Computed values

single Al adatom on Al(111) with a 3:1 Al:Ga mixed surface layer by r2SCAN+rVV10 (remark: the added element's arrangement is assumed) → minimum adatom–Ga distance in the ground-state adsorption geometry 2.54 angstrom, adatom z coordinate at its ground-state site, with the clean surface's topmost atom at z = 0 1.81 angstrom, adatom local spin magnetic moment, magnitude, by Hirshfeld analysis at the energetically most favourable site 0.00 μ_B